Computed values

crystal	space group	system	functional	result	measured
monoclinic magnesium molybdate (MgMoO4)	C2/m	-	r2SCAN+U	ρ 2.66 g/cm3; decomposition energy ΔE_d (compound minus competing phases) 31 meV atom⁻¹	-
rhombohedral PdRh3Sr2	R-3m	-	DFT-PBEsol	ρ 8.75 g/cm3; Fermi-level density of states 1.03 per eV per atom	-
ThCo2Al2	I4/mmm	-	DFT-r2SCAN	ρ 7.79 g/cm3; energy of cohesion 4.84 eV/atom; Fermi-level density of states 0.694 per eV per atom	-
cubic TlCsF3	Fm-3m	-	DFT-r2SCAN	ρ 5.96 g/cm3; decomposition energy ΔE_d (compound minus competing phases) -15 meV atom⁻¹; energy of cohesion 3.52 eV/atom	-
tetragonal CuBiRaS3	P4/nmm	-	DFT-r2SCAN	ρ 6.64 g/cm3; decomposition energy ΔE_d (compound minus competing phases) 63 meV atom⁻¹; energy of cohesion 3.74 eV/atom	-
orthorhombic Pd3FeV2	Cmmm	-	DFT-r2SCAN	ρ 9.30 g/cm3; decomposition energy ΔE_d (compound minus competing phases) 40 meV atom⁻¹; energy of cohesion 4.61 eV/atom; Fermi-level density of states 0.72 per eV per atom	-
CsAgSe	Cmcm	-	DFT-PBE	ρ 3.71 g/cm3; energy of cohesion 2.68 eV/atom	-
orthorhombic Pt5GdB2	Cmc21	-	DFT-r2SCAN	ρ 15.98 g/cm3; decomposition energy ΔE_d (compound minus competing phases) 25 meV atom⁻¹; energy of cohesion 6.30 eV/atom; Fermi-level density of states 0.26 per eV per atom	-
orthorhombic FeNiKF6	Imma	-	r2SCAN+U	ρ 3.27 g/cm3; decomposition energy ΔE_d (compound minus competing phases) 36 meV atom⁻¹	-
monoclinic sodium trifluoroberyllate (NaBeF3)	P21/c	-	r2SCAN+rVV10	ρ 2.84 g/cm3; decomposition energy ΔE_d (compound minus competing phases) 11 meV atom⁻¹; energy of cohesion 4.88 eV/atom	-
HgCo3O6	C2/m	-	r2SCAN+U	ρ 6.89 g/cm3; decomposition energy ΔE_d (compound minus competing phases) 71 meV atom⁻¹	-
monoclinic Cr3O8	P21/c	-	r2SCAN+U	ρ 3.07 g/cm3; decomposition energy ΔE_d (compound minus competing phases) 54 meV atom⁻¹	-
orthorhombic InNaCs4Te4	I222	-	DFT-PBE	ρ 4.01 g/cm3; decomposition energy ΔE_d (compound minus competing phases) -13 meV atom⁻¹; energy of cohesion 2.57 eV/atom	-
trigonal AlCo2Si2	P-3m1	spin-paired calculation	DFT-r2SCAN	ρ 5.53 g/cm3; energy of cohesion 4.94 eV/atom; Fermi-level density of states 0.258 per eV per atom	-
hexagonal arsenic(III) sulfide (As2S3)	P63cm	-	r2SCAN+rVV10	ρ 3.19 g/cm3; decomposition energy ΔE_d (compound minus competing phases) 26 meV atom⁻¹; energy of cohesion 3.22 eV/atom	As2S3 (orpiment, P21/c): density 3.5 g/cm³ (specific gravity of mineral); As2S3 (phase not stated): cohesive energy 3.32 eV per atom (heats of formation)
orthorhombic PtNaRbSe2	Cmc21	-	r2SCAN+rVV10	ρ 5.89 g/cm3; decomposition energy ΔE_d (compound minus competing phases) 31 meV atom⁻¹; energy of cohesion 3.66 eV/atom	-